We ran r²SCAN+rVV10 on NbGa31Sb8As24 (R3m) and found that its mass per unit volume is 5.42 g/cm3, its decomposition energy (negative if stable) is 68 meV atom⁻¹, its cohesive energy per atom is 3.40 eV atom⁻¹ and its D(E$_{F}$) is 0.00 per eV per atom.
We ran r²SCAN+rVV10 on Mg$_{3}$BeSe$_{4}$ (I$\bar{4}$2m) and found that its mass per unit volume is 3.51 g/cm3, its decomposition energy (negative if stable) is 51 meV atom⁻¹ and its cohesive energy per atom is 3.81 eV atom⁻¹.